A C atom (bonded to H, 2 C and Hf) of intact adsorbed HfCp(NMe2)3 on clean RuAl(110) (adsorbate coverage of 1.00 per nm²) was studied in PBEsol ΔSCF on r²SCAN+rVV10 geometries (remark: not checked against measurements; partly dissociated, with a bond stretched by over 18%; at best metastable, as a reacted form is lower), where its core-level C 1s binding-energy shift (relative to C bonded to H, 2 C and Hf in gaseous HfCp(NMe2)3, after adding the adsorbate-free surface's work function) equals -1.46 eV. A C atom (in C12H30HfN3; bonded to 2 H, N and C; one of 5 alike) of the adsorbed product of the step O-H* + Hf(NEt2)4 → O-Hf(NEt2)3* + HNEt2 on hydroxylated (-111) face of monoclinic-phase HfO2 bearing 2.3 terminal and 2.3 bridging OH groups per square nanometer (adsorbate coverage of 0.76 per nm²) was studied in PBEsol ΔSCF on r²SCAN+rVV10 geometries (remark: not checked against measurements; the product may have lower forms), where its core-level C 1s binding-energy shift (relative to C bonded to 2 H, N and C in gaseous Hf(NEt2)4) equals -0.07 eV. A C atom (in C4H10AlO; bonded to H, O and 2 C) of reacted AlMe2(OiPr) (split into C4H10AlO (on Ir and O) and CH3 (on O)) on Ir(111)-(2×2)-O (θ = 1/4, fcc sites) (adsorbate coverage of 0.98 per nm²) was studied in RPBE ΔSCF on r²SCAN+rVV10 geometries (remark: not checked against measurements; other products may be lower), where its core-level C 1s binding-energy shift (relative to C bonded to H, O and 2 C in gaseous AlMe2(OiPr), after adding the adsorbate-free surface's work function) equals -0.39 eV. A C atom (bonded to 2 H, and to N of the surface) of intact adsorbed CH2 on β-Si3N4(0001) with 6.0 NH2 and 6.0 NH per nm² (coverage 0.67 per nm²) was studied in PBEsol ΔSCF on r²SCAN+rVV10 geometries (remark: not checked against measurements; at best metastable, as a reacted form is lower), where its XPS chemical shift of C 1s vs. C bonded to 4 H in CH4(g) equals -3.63 eV.